Q: What does LDA give for rhombohedral RbClF2 in R-3m?
A: The m_e* is 1.34 m0.

Q: What does WC give for Sc2InAlN4 in R-3m?
A: The m_e* is 0.52 m0.

Q: What does r²SCAN give for FrCs2ScF6 in I4/m?
A: The m_e* is 0.46 m0.

Task: estimate the r²SCAN result for Zn3Te2Cl2 in I213.
Answer: m_e* 0.21 m0